First-principles data

Task: estimate the rVV10 result for PdSeS [Pca21, #29].
Answer: bulk modulus 46 GPa